* P42/nmc-phase Hf₀.₅Zr₀.₅O₂ whose cation sites are 3.12% Sr and whose O sites are 1.56% vacant, the vacancies compensating the dopant, in-plane cell vectors of the polar phase's (111) plane scaled by -3% biaxial strain, own orientation of lowest energy, one special quasi-random Zr₁₆Hf₁₅SrO₆₃ cell: LDA (remark: the same calculation in r2SCAN+rVV10 missed its lab check; the tetragonal cell is distorted, and is tetragonal only on average) mean strain-clamped static permittivity, electronic plus ionic 22.9, static ε^S33 in the film frame, fourfold axis at ~55° to the film normal 22.2, lowest eigenvalue of the clamped static dielectric tensor 18.7, intermediate principal clamped static permittivity ε^S 24.3, highest principal component of the static clamped-strain permittivity 25.7